Within WC, orthorhombic Ba3Cu2O5 (space group No. 71) is found to have a DOS near E_F (about ±0.2 eV) of 0.220 states/eV per atom.
A neutral vacant Pt site (Va_Pt) (site 3 of 3) in orthorhombic Ni6Pt5V (space group No. 71) (36-atom supercell) was studied in r2SCAN, where its average outward displacement of the defect's nearest neighbors equals -0.073 Å and its maximum change in position of a host atom equals 0.154 Å.
monoclinic Cr3Cs2KTe6 (space group No. 12) was studied in LDA, where its net magnetization equals 0.75 μB/atom.
A neutral Al interstitial in In3Ga3AlSb7 (space group P1) (28-atom cell, from the pure elements) was studied in PET-OMAD-S (machine-learned potential), where its E_form equals 1.35 eV.
Within r2SCAN, the (100) surface of LaCoSb2 (space group P4/nmm) (6.5 Å film) is found to have a work function φ of 3.96 eV.
P substituting for C in Sc8C3Se3O (space group R-3m) (1 in 6) was studied in SCAN+rVV10 (remark: doubtful: it includes the strain energy of another functional's geometry), where its substitutional energy equals -0.78 eV.
A free-standing 2D crystal of monoclinic Mo4NbSSe9 (space group No. 8) (1-layer slab) was studied in r2SCAN+D3(BJ), where its mean nearest-neighbour distance equals 2.500 Å, its out-of-plane distance between the outermost atoms equals 3.369 Å, its a-axis lattice constant equals 5.770 Å and its unit-cell edge length b equals 16.64 Å.
A thin (110)-oriented layer of In2LaY3 (~9 Å slab cut parallel to {10-10} of the hexagonal parent structure, with Al occupying the outermost In sites) was studied in r2SCAN, where its calculated energy band gap equals 0.00 eV.
Within r2SCAN+rVV10, Ir2YO6 (space group P-31m) is found to have a net magnetization of 0.33 μB/atom.
Within PBEsol+D3(BJ), a neutral vacant P site (VP) (site 2 of 2) in tetragonal KMg2NaP2 (space group No. 99) (24-atom supercell) (remark: doubtful) is found to have a total spin moment m_s of the cell of 0.000 μ_B and a maximum local spin moment of 0.000 μ_B.
Within HSEsol, a neutral vacant Si site (VSi) (14-fold site) in orthorhombic Ni2Si2TaTi (space group No. 38) (24-atom supercell) is found to have a DOS near E_F (about ±0.4 eV) of 0.454 states/eV per atom.
Within r2SCAN, Mg-site Ag (AgMg) in tetragonal BaBiFMg (space group No. 129) (sublattice concentration 1/8) (remark: doubtful) is found to have a total spin moment m_s of the cell of 1 μ_B.